Calculations on neutral In on the Sb site (site 4 of 5) in In7P2Sb5 (Cm) (42-atom host supercell) with MS1 (remark: doubtful) yield a total magnetization of the cell of 0.306 Bohr magnetons and a largest local spin magnetic moment μ_spin of 0.033 Bohr magnetons.

Calculations on Si on the Ge site in Rh3Y2Ge (R-3m) (1 of 4 replaced) with r²SCAN yield a DOS near EF (about ±0.4 eV) of 0.499 states/eV per atom.

With GGA-PBEsol, we obtain for a neutral Sb-site vacancy in GaRhSb (F-43m) (24-atom supercell, elemental reference states) a defect formation energy of 2.49 eV.

Calculations on HgTeSe2 (C2/m) with HSE06+D3 yield an average layer-to-layer distance of 3.798 Å.

With r2SCAN+SOC, we obtain for the (110) surface plane of Al4Pt2RhRu (P4mm) (t_film = 8.7 Å) (remark: doubtful: it includes the strain energy of another functional's geometry) a surface energy of 1.59 J/m2.

With vdW-DF2, we obtain for Sn on the Fe site in L12 PtFe3 (Pm-3m) (1 of 24 replaced) (remark: doubtful: the cells may differ in a second way, such as a distortion that only some of them made, so their differences needn't come from the stated change) a DOS near EF (about ±0.4 eV) of 1.194 states/eV per atom, a spin polarisation near the Fermi level of -32.94 %, a total magnetization of the cell of 61.13 Bohr magnetons and a largest local spin magnetic moment μ_spin of 2.701 Bohr magnetons.

Calculations on Ba on the Rb site in elpasolite NiKRb2F6 (1 of 8 replaced) with GGA-PBEsol yield a DOS near EF (about ±0.4 eV) of 0.334 states/eV per atom, a spin polarisation near the Fermi level of 64.89 %, a total magnetization of the cell of 5 Bohr magnetons and a largest local spin magnetic moment μ_spin of 0.999 Bohr magnetons.

Calculations on the (11-20) surface plane of PdSrF6 (R-3m) (t_film = 7.3 Å) with optB88-vdW yield an electron affinity (EA) of 6.38 eV.

Calculations on a nanosheet of Sn3TiS8 (P2/m) (layer number N = 1) with LDA (remark: doubtful: it includes the strain energy of another functional's geometry) yield a ΔHf of -0.68 eV per atom.

Calculations on TiZr2Si2 (P4/mbm) with GAM yield a DOS near EF (about ±0.2 eV) of 0.921 states/eV per atom.

Calculations on the (100) surface plane of Al2Ga4AsSb5 (C2) (t_film = 19.2 Å) with r²SCAN yield a surface energy of 0.62 J/m2.

With HSEsol, we obtain for the (11-20) surface plane of IrBa (R-3m) (t_film = 6.5 Å) a calculated VBM–CBM gap of 0.00 eV.

Calculations on Pb substituting for In in La3RuIn (R3c) (1 in 6) with MS1 yield a DOS near EF (about ±0.4 eV) of 0.748 states/eV per atom.

Calculations on the (311) surface plane of ordered Ba0.5Sr0.5 (Fd-3m) (t_film = 11.5 Å) with r2SCAN+SOC yield a vacuum work function of 2.40 eV.

Calculations on a nanosheet of AsSeCl (P21/m) (2-layer) with rev-vdW-DF2 yield a cleavage energy of 0.26 J/m2.

With MACE-MPA-0 (machine-learned potential), we obtain for Pd2Cs4Te3Se (Pm) an average volume per atom of 38.1 Å^3/atom.